formula, symmetry, case, expt., functional, remark, energy of formation [eV per atom]
Y3PSb2, I4/mmm, -, -, MS1, doubtful: it includes the strain energy of another functional's geometry, -1.4
Zr2Ti2IrCu intermetallic, P4/mmm, "superlattice, 1/1 stacking", -, TM, doubtful: it includes the strain energy of another functional's geometry, -0.4
lanthanum cerium copper silicide (LaCeCu2Si2), P-3m1, "superlattice, 1/1 stacking", -, r²SCAN, doubtful: it includes the strain energy of another functional's geometry, -0.6
rhenium telluride (ReTe2), P6_3/mmc, -, -, RPA@r2SCAN, -, 0.1
MoWAg2CuAl3, P4mm, "superlattice, 1/1 stacking", -, PET-MAD-S 1.6 (machine-learned potential), -, 0.2
cubic perovskite YAlO3, -, -, "YAlO3 (perovskite, Pnma): formation enthalpy = -1813.4 kJ/mol (298 K)", LDA, -, -3.6
thallium potassium sulfide (TlKS), Pnma, -, -, PET-OMat-S (machine-learned potential), -, -0.7
CaMgNbN3, C2, -, -, MS-B86bl, doubtful: it includes the strain energy of another functional's geometry, -0.9
Ir2SiGeP2, Pm, "superlattice, 1/1 stacking", -, mBEEF, doubtful: the cell isn't fully relaxed, -0.5
SnSiO4, I-4m2, -, -, GGA-PBEsol, -, -2.0
ScAg4Sn, F-43m, -, -, GGA-PBEsol, -, -0.1
Ti2Co2SiGe, Pmc2_1, "superlattice, 4/4 stacking", -, PET-OMat-S (machine-learned potential), -, -0.7